Computed values

## 4H-SiC, Pd at the Si position (PdSi), 4H polytype, charge -2, spin 1, on the hexagonal site of Si, about C3v symmetry, nucleus: Pd with 4 C at 2.09 to 2.14 Å, part of the defect and with the most spin
HSE06 results
remark: transition-metal guests' couplings missed their lab check; the ground state is unsure; the orbital term is left out, and may be large
b(¹⁰⁵Pd) [A∥ = a + 2b]: 16.2 MHz